DFT results

optB86b-vdW run on beta-SnS finished: density = 5.23 g/cc, energy above the convex hull of competing phases = 11 meV/atom; vs measured: SnS (orthorhombic, Pnma): density = 5.2 g/cm³
r2SCAN meta-GGA run on rhombohedral La₂CSe (R3̄m, no. 166) finished: density = 6.15 g/cc, energy above the convex hull of competing phases = 57 meV/atom, cohesive energy = 5.73 eV/atom
r2SCAN meta-GGA run on Sr2CaF6 (Immm) finished: density = 3.99 g/cc, energy above the convex hull of competing phases = 12 meV/atom, cohesive energy = 5.45 eV/atom
r2SCAN+rVV10 run on cubic Rb₂AuRhF₆ (Fm3̄m, no. 225) finished: density = 5.92 g/cc, energy above the convex hull of competing phases = 174 meV/atom, cohesive energy = 3.74 eV/atom
r2SCAN meta-GGA run on Ca3Ni2 (I4/mmm) finished: density = 2.95 g/cc, energy above the convex hull of competing phases = 258 meV/atom, cohesive energy = 2.94 eV/atom, DOS(E_F) = 0.63 per eV per atom
r2SCAN meta-GGA run on hexagonal YbCdPb (P6̄2m, no. 189) finished: density = 10.08 g/cc, energy above the convex hull of competing phases = -18 meV/atom, cohesive energy = 2.44 eV/atom, DOS(E_F) = 0.32 per eV per atom
r2SCAN meta-GGA run on monoclinic K₂TlSbO₃ (Cm, no. 8) finished: density = 4.45 g/cc, energy above the convex hull of competing phases = 80 meV/atom, cohesive energy = 3.52 eV/atom
r2SCAN meta-GGA run on tetragonal CaYBe₄Si₄ (P4/mmm, no. 123) finished: density = 3.09 g/cc, energy above the convex hull of competing phases = 92 meV/atom, cohesive energy = 4.29 eV/atom, DOS(E_F) = 0.34 per eV per atom
r2SCAN meta-GGA run on monoclinic PtGeP (P2₁/c, no. 14) finished: density = 9.70 g/cc, energy above the convex hull of competing phases = 36 meV/atom, cohesive energy = 4.85 eV/atom
r2SCAN+rVV10 run on orthorhombic Na₂SnO₂ (P2₁2₁2₁, no. 19) finished: density = 4.09 g/cc, energy above the convex hull of competing phases = 52 meV/atom, cohesive energy = 3.87 eV/atom
optB88-vdW run on monoclinic CaGeI₄ (P2₁/m, no. 11) finished: density = 4.49 g/cc
r2SCAN meta-GGA run on trigonal Rh₂H₃ (P3̄m1, no. 164) finished: density = 9.50 g/cc, energy above the convex hull of competing phases = 80 meV/atom, cohesive energy = 3.52 eV/atom, DOS(E_F) = 0.58 per eV per atom
GGA-PBEsol run on orthorhombic Nb₆Cu₄Ga₃ (P2₁2₁2₁, no. 19) finished: density = 8.86 g/cc, DOS(E_F) = 0.73 per eV per atom
r2SCAN meta-GGA run on double perovskite Ba2YSbO6 (Fm-3m) finished: density = 6.44 g/cc, energy above the convex hull of competing phases = -110 meV/atom, cohesive energy = 5.73 eV/atom
r2SCAN meta-GGA run on TlGaSe (P-3m1) finished: density = 6.98 g/cc, energy above the convex hull of competing phases = 41 meV/atom, cohesive energy = 2.91 eV/atom, DOS(E_F) = 0.19 per eV per atom
r2SCAN+rVV10 run on TlLaSe2 (P63/mmc) finished: density = 6.55 g/cc, energy above the convex hull of competing phases = 7 meV/atom, cohesive energy = 4.63 eV/atom